Calculated properties

We ran r²SCAN+rVV10 on Ba3Cd2Sb2Te2 (R-3m) and found that its net moment is 0.00 μB per atom.
When elpasolite Cs2NaScF6 (Fm-3m) is calculated with r²SCAN0, the net moment is 0.00 μB per atom.
We ran r2SCAN meta-GGA on Al2Ni3Co (P-3m1, No. 164) and found that its net moment is 0.00 μB per atom.
When yttrium sesquiselenide (Cmmm, No. 65) is calculated with r²SCAN+rVV10, the net moment is 0.00 μB per atom.
We ran r2SCAN meta-GGA on Lu4Ag4O9 (Pm) and found that its net moment is 0.00 μB per atom.
When Ho4OsBr4 (C2/c) is calculated with DFT (PBE) (remark: 4f moments left out), the net moment is 0.00 μB per atom.
When K2SiN2 (Ibam, No. 72) is calculated with r²SCAN+rVV10, the net moment is 0.00 μB per atom.
We ran r²SCAN+D4 on Au4SeS (P4mm) and found that its net moment is 0.00 μB per atom.
We ran r2SCAN meta-GGA on NiRb2H4 (I4/mmm, No. 139) and found that its net moment is 0.00 μB per atom.
We ran r2SCAN meta-GGA on Ga6Zn4Cd2Sr3 (I4/mmm, No. 139) and found that its net moment is 0.00 μB per atom.
When wolframite-type gallium orthoniobate is calculated with HSEsol, the net moment is 0.00 μB per atom.
We ran r²SCAN+rVV10 on ScGaI6 (R3) and found that its net moment is 0.00 μB per atom.
When ferberite (iron(II) tungstate) is calculated with r²SCAN+U, the net moment is 0.00 μB per atom.
We ran r²SCAN+rVV10 on Bi2O3 (Pnma) and found that its net moment is 0.00 μB per atom.
We ran DFT (PBE) on MgPbF6 (R-3, No. 148) and found that its net moment is 0.00 μB per atom.
When P4O10 (I-43m) is calculated with r²SCAN+D4, the net moment is 0.00 μB per atom.
When NiSc5Si2 (Ama2, No. 40) is calculated with r2SCAN meta-GGA, the net moment is 0.00 μB per atom.
When NiAgKF6 (F-43m, No. 216) is calculated with r²SCAN+U, the net moment is 0.00 μB per atom.
When Ga2MgTe4 (I-42m, No. 121) is calculated with r²SCAN+rVV10, the net moment is 0.00 μB per atom.
We ran r²SCAN+rVV10 on TlLuZrS6 (Pmmm) and found that its net moment is 0.00 μB per atom.
When MoNaSi2O6 (P-1, No. 2) is calculated with HSE06 hybrid DFT, the net moment is 0.00 μB per atom.
We ran r2SCAN meta-GGA on LuLi3O3 (R-3c, No. 167) and found that its net moment is 0.00 μB per atom.
We ran r²SCAN+rVV10 on strontium gallium tantalate (C2/m, No. 12) and found that its net moment is 0.00 μB per atom.
We ran r2SCAN meta-GGA on strontium diiodide (C2/m, No. 12) and found that its net moment is 0.00 μB per atom.
We ran r2SCAN meta-GGA on LiSn2Te3 (P-3m1) and found that its net moment is 0.00 μB per atom.
We ran r²SCAN+rVV10 on Bi2SrS4 (Pnma, No. 62) and found that its net moment is 0.00 μB per atom.
When P8S19 (R3) is calculated with r²SCAN+D4, the net moment is 0.00 μB per atom.
We ran r²SCAN+U+rVV10 on RbCrCl3 (Imma) and found that its net moment is 0.00 μB per atom.
When YNi4Pd (F-43m) is calculated with r2SCAN meta-GGA, the net moment is 0.32 μB per atom.
We ran r2SCAN meta-GGA on AuRbF2 (P4/mmm, No. 123) and found that its net moment is 0.00 μB per atom.
We ran r2SCAN meta-GGA on Li7O2N (P63/mmc, No. 194) and found that its net moment is 0.00 μB per atom.
We ran r2SCAN meta-GGA on zincblende palladium monohydride and found that its net moment is 0.00 μB per atom.